We ran optB86b-vdW on r2SCAN geometries on Sb on Re's site in Re (space group P63/mmc) (remark: not checked against measurements) and found that its solution energy (against bulk Sb) is 1.60 eV.
We ran HSE on interstitial H in amorphous In2O3 (in cells of 150 atoms) (mean over samples) (remark: a learned potential made the glass; not checked against measurements; the RPA puts such levels lower in energy) and found that its transition level below conduction band (+1/-1, between each charge's most stable site, counting only the hydride at -1) is -1.52 eV.
We ran r²SCAN on a complex of a La monovacancy and Hf on the La site in hexagonal lanthana (in its lowest form at each charge) (remark: not checked against measurements) and found that its transition level above valence band (0/-2) is 0.88 eV, its pressure coefficient of the transition level's height above the valence band (0/-2) is 0 meV/GPa and its pressure coefficient of the transition level's depth below the conduction band (0/-2) is 2 meV/GPa.
When Zn 6-mer on clean Ge(100) reconstructed p(2×2) with buckled dimers (unreacted with the surface) is calculated with HSE06+D3(BJ)//r2SCAN+rVV10 (remark: the same calculation in r2SCAN+rVV10 missed its lab check; may include a change of the surface itself; an atom lies within the surface), the energy of the heaped or upright form less the flat-lying form is 0.72 eV.
When a near-interfacial H_i defect in the a-SiO2/single-layer MoS2 heterostructure (0.4 Å into the monolayer MoS2 from interface 2, bonded to 1 O at charge +1, bonded to 1 S at charge -1) is calculated with r2SCAN+rVV10 (remark: one site in one model; the same calculation in HSE06 missed its lab check), the effective correlation energy U (charge 0) is -0.18 eV.
We ran ωB97X-D3(BJ) on the gas-phase protolysis Pt(CH3)3Cp + CH3C(O)OH → Pt(CH3C(O)O)(CH3)2Cp + CH4 and found that its Pt-C distance (reacting bond in the first reactant) is 2.05 Å, its Pt-C Mayer bond order (reacting bond in the first reactant) is 0.94, its Hirshfeld charge on the Pt in the first reactant is 0.49 e, its H-O distance (reacting bond in the second reactant) is 0.97 Å and its H-O Mayer bond order (reacting bond in the second reactant) is 0.95.
We ran DD-RSH-CAM on interstitial Ru in MgZn7Se8 (space group F-43m) (an ordered alloy) and found that its distance from the Ru atom to its nearest neighbour, Se (charge +2) is 2.66 Å, its distance from the Ru atom to its nearest neighbour, Zn (charge +1) is 2.65 Å and its distance from the Ru atom to its nearest neighbour, Zn (charge 0) is 2.57 Å.
We ran r2SCAN ΔSCF on HSE06+D3(BJ) geometries on an O atom (bonded to 1 H at 0.97 Å and 2 Hf at 2.10 to 2.19 Å; bonded to the added H; 1.0 Å into the amorphous HfO2 from the interface) at Cl on S's site with added H (charge +2; 0.6 Å into the monolayer MoS2 from the interface) in a stack of amorphous HfO2 on monolayer MoS2 (remark: atoms' shifts narrowly missed their lab check; one small model of the interface) and found that its core-level O 1s binding-energy shift (relative to the mean line inside the amorphous HfO2 without the defect) is 1.67 eV.
We ran TASK on r2SCAN geometries on Al-site-doped AlAs (F-43m) with 3.4×10²⁰ Mg atoms per cm³ (1.56% of that sublattice) (periodic array of neutral dopants, at the undoped r2SCAN lattice, no spin-orbit coupling) (remark: the same calculation in HSE06 missed its lab check) and found that its optical effective mass of the holes is 0.602 m_e and its unscreened plasma energy is 0.884 eV.
We ran r2SCAN+rVV10 on a Ti atom (in C9H21O3Ti; bonded to 3 O, and to 2 O of the surface) of the adsorbed product of the step O-H* + Ti(OiPr)4 → O-Ti(OiPr)3* + iPrOH on hydroxylated wurtzite ZnO(0001), with 5.6 bridging OH per nm² (coverage 0.92 per nm²) (remark: the slab has an unscreened polarization field; the product may have lower forms) and found that its shortest bond length Ti-O is 1.88 Å, its longest bond length Ti-O is 2.04 Å, its shortest bond length Ti-O (to the surface) is 1.72 Å, its longest bond length Ti-O (to the surface) is 2.12 Å and its height above the adsorbate-free surface's top heavy atom is 1.6 Å.
We ran HSE on Pca2₁ HfO2 with Y on 12.5% and Mo on 6.25% of the cation sites (stress-free, one quasi-random Hf26Y4Mo2O64 cell) (remark: not checked against measurements) and found that its mean optical permittivity is 4.47.
We ran r²SCAN on Mg interstitial in a-La2Si2O7 (charge +2, Fermi level at mid-gap, mean over cells' lowest sites) (remark: not checked against measurements; a learned potential made the glass; the glass settled further in some cells) and found that its solution energy (against bulk Mg) is -3.60 eV and its solution energy (against a free Mg atom) is -5.31 eV.